α-cristobalite SiO2(101) with 4.9 single silanols per nm², band of the Si-O stretch of OH bonded to Si (mixed with the bend of OH bonded to Si; motion of the slab's own bonds; 5 modes per cell) at the reacting site after the step Ta-O-H* + HfCl4 → Ta-O-HfCl3* + HCl (earlier: TaCl5 binds at O-H and loses Cl as HCl, then H2O replaces the grafted group's Cl with OH, releasing HCl (four times)), 1.6 nm² cell
functional: DFT-PBEsol
remark: not checked against measurements; the product may have lower forms; rough, from few k-points
absolute IR intensity A per cell (E ∥ surface, both directions summed): 660 km/mol

Ir at the Σ17 (530)[001] symmetric tilt grain boundary in bcc Mo, one solute atom per 0.87 nm²
functional: DFT-PBEsol
remark: only its sign in r2SCAN was checked against measurements
Rice-Wang change in cleavage work per impurity atom (negative when embrittling), impurity at its minimum-energy site on either cleaved surface: 0.19 eV

β-Si3N4(0001) with 6.0 NH2 and 6.0 NH per nm², band of the rock of CH3 bonded to C (mixed with the rock of CH2 bonded to C and N; the lower in wavenumber of 2 such; 2 modes per cell) at the reacting site after the step N-H* + Hf(NEtMe)4 → N-Hf(NEtMe)3* + HNEtMe, 1.5 nm² cell
functional: rev-vdW-DF2
remark: not checked against measurements; the product may have lower forms
infrared intensity I_⊥ (per cell, field perpendicular to the surface plane): 26 km/mol

Al₂SiO₅/GaN(0001), N atom (bonded to 3 Ga at 1.90 to 1.92 Å and 1 Al at 2.06 Å; 3.3 Å from the defect's centre; 1.0 Å into the GaN from the interface at the N face (000-1) of GaN) at an N dangling bond (backed by three Ga) with S in place of the N (charge 0; 0.6 Å into the GaN from the interface at the N face (000-1) of GaN) in a stack
functional: r2SCAN ΔSCF on HSE06 geometries
remark: atoms' shifts narrowly missed their lab check; one small model of the interface
N 1s CLS vs. the mean BE in the defect-free GaN interior: -0.64 eV

an extra Zr atom in amorphous Ir45Ta55, relaxed from the largest voids, mean over sites
functional: DFT (r2SCAN)
remark: not checked against measurements; a learned potential made the glass
dissolution energy relative to bulk Zr: 0.40 eV
solution energy at the easiest hop's saddle against bulk Zr: 1.94 eV

HfO2 (Pca21), C on O's site, on the O site with 4 Hf neighbours at a mean 2.18 Å, net spin 0 μB at charge +4 and 1 μB at charge +3, in a metastable form at charge +3
functional: DFT (r2SCAN)
remark: it has rearranged away from the named sites
generalized coordinate change ΔQ, charge states +4/+3: 5.81 amu^½ Å
maximum displacement of any atom between the q = +4 and q = +3 geometries: 0.30 angstrom

tetragonal SrTiO3 (I4/mcm), Ni on Ti's site, charge -2, spin 1, about C4h symmetry, nucleus: O with 1 Ti at 1.82 Å, 1 Ni at 2.04 Å and 4 Sr at 2.70 to 2.76 Å, 2.04 Å from the atom with the most spin, mean of 6 alike
functional: hybrid DFT (HSE06)
remark: some of the distortion may be the host's own
¹⁷O isotropic hyperfine coupling constant: -24.6 MHz
¹⁷O dipolar hyperfine coupling T (A∥ = a_iso + 2T): -3.69 MHz
¹⁷O C_Q: -1.03 MHz
quadrupolar asymmetry parameter η_Q: 0.02
spin density integrated over the atom's Voronoi cell: 0.034 electrons
atomic s spin population ρ_s (PAW sphere): 0.006 electrons

substitutional W on the Al site at the Σ5(210)[001] symmetric tilt grain boundary of CsCl-type NiAl, GB solute coverage = 1.36 atoms nm⁻²
functional: r2SCAN + Landauer transport
remark: this method missed its lab check on pure metals' clean boundaries; may not be converged
added area-specific resistance vs. the undoped boundary: 0.219 fΩ m²
Sharvin-corrected specific resistance: 1.04 fΩ m²
mean probability of electron backscattering at the interface: 51.3 %
Landauer conductance divided by cross-sectional area: 0.4953 ×10¹⁵ S/m²